Computed values

(311) Cu3Au-type Pt₃V surface, 4.7 Å thick layer by MEAM (force field) -> surface energy per unit area 2.45 J/m²
VMoNbS6, neutral S vacancy (next to 2 Mo and 1 V) in a sheet, 27-atom cell, from the pure elements by r2SCAN -> defect formation energy 2.54 eV
(001) GaIrY surface [Pnma], 11.5 Å thick layer by r2SCAN+SOC -> surface energy per unit area 1.59 J/m²
Al₂Ga₂As₃Sb [Cmm2], neutral v_{As} center (site 2 of 2), supercell size: 32 atoms, reference: pure elements by PBEsol -> defect formation energy 3.00 eV
Ir₈Mg, slab cut parallel to the (110) plane, ~12 Å thick ({100} of the parent cubic lattice), outermost Ir replaced by Co by PBEsol+DMFT -> largest long-lived d-shell local moment in the paramagnetic state 1.497 μ_B, maximum short-time (τ = 0) d-shell moment 1.825 μ_B, quasiparticle mass enhancement 3.201
NiCa₄O₆ [R3̄c], Pd_{Ni} center, 1 out of 4 by r2SCAN (remark: doubtful) -> ΔE_sub 1.09 eV
wolframite indium tantalate, Ge_{Ta} center, 1 out of 4 by PBEsol -> ΔE_sub 6.69 eV
MgAsTe₂Br [C2/m] by HSEsol -> calculated E_gap 1.23 eV
VZr₂Hf₃N₆ [P4mm] by MS0 (remark: not the ground state) -> DOS within ~0.4 eV of EF 0.261 states/eV per atom, spin polarisation in the vicinity of the Fermi level 2.81 %, maximum local spin moment 2.164 μ_B
AlV₃ [Fm3̄m] by PBEsol -> average volume per atom 13.5 Å³ per atom
YGa2Sb [P4/mmm], As substituting for Sb, 1 in 8 by r2SCAN -> lattice parameter a 4.481 Å, unit cell dimension c 4.323 Å, ⟨d⟩ from the doped site to its 12 NNs 3.071 Å, lattice volume change on a per-atom basis -1.139 %
Al₂ZnSe₃Te [P1], neutral v_{Te} center, supercell size: 35 atoms, reference: pure elements by HSE06 -> defect formation energy 2.86 eV
Hf3O [P6322], F substituting for O, 1 in 6 by PBEsol -> DOS within ~0.4 eV of EF 0.543 states/eV per atom
Cu₃Pt [Pm3̄m], Mg_{Pt} center, 1 out of 8 by r2SCAN+SOC -> ΔE_sub 0.22 eV
(100) Ru₂LaSi₂N surface [I4/mmm], 8.1 Å thick layer by r2SCAN -> electron work function 4.26 eV
SnGe₂Si₃N₈ [Imm2], neutral v_{N} center (next to 1 Ge and 3 Si), supercell size: 28 atoms, reference: pure elements by r2SCAN+rVV10 (remark: doubtful: it includes the strain energy of another functional's geometry) -> defect formation energy 4.55 eV